Calculated properties

We ran binary-encounter-Bethe (BEB) theory on G0W0 levels//ωB97X-D3(BJ) on gaseous TaCl4(OSiH3) (name: tetrachloro(siloxo)tantalum) (remark: not checked against measurements) and found that its total ionization cross section at an incident electron energy of 100 eV is 22.6 Å², its total ionization cross section at an incident electron energy of 200 eV is 17.6 Å², its total ionization cross section at an incident electron energy of 500 eV is 10.1 Å² and its total ionization cross section at an incident electron energy of 1000 eV is 6.10 Å².